Computed values

Crystal; Symmetry; Theory; Band gap by HSE06 [eV]
MnCl; Pm-3m; HSE06; 0.08